Computed values

1. Cl-terminated Si(100)-(2×1) (one Cl per dimer atom), Si atom (in H2ISi; bonded to 2 H and I, and to Cl of the surface) of reacted SiH2I2 (split into ClH2ISi (with Cl from the slab, with no bond to the surface) and I (on Si)), coverage 0.85 × 10¹⁴ cm⁻²: HSE06 ΔSCF on r2SCAN+rVV10 geometries (remark: its lab check passed, but had no case like this; other products may be lower) Si 2p3/2 binding energy (referenced to the vacuum level of the adsorbate-free surface, calibrated to one measured line) 107.62 eV, Si 2p3/2 relative binding energy (substrate line set to zero) 2.55 eV